formula	space group	case	method	remark	ionization potential [eV]
CoMn2O6	-	neutral oxygen vacancy (next to 1 Co and 2 Mn) in a sheet, 27-atom cell	HISS	not the ground state; doubtful: the cell's symmetry or starting geometry may have kept it from a lower structure	9.61
rhombohedral VTe2H	#160	nanosheet, 1 layer	r²SCAN	-	5.08
monoclinic CaBa2B2S6(100) slab	#12	5.0 Å film	MS-PBEl	-	4.24
trigonal MnYCsBr6(11-20) slab	#149	3.5 Å film	LDA	-	5.61
monoclinic ordered W0.25Mo0.75SeTe	#8	nanosheet, 3 layers	r2SCAN+D3(BJ)-ATM	doubtful	5.66
monoclinic Zn2Fr2Te3(010) slab	#12	6.7 Å film	HSE12s	doubtful: the cell's symmetry or starting geometry may have kept it from a lower structure	4.45
trigonal CrSeBr	#156	nanosheet, 3 layers	r2SCAN+rVV10	doubtful	4.64
Y4N2STe2	C2/m	(010) surface, 7.9 Å film	HSE06	-	4.79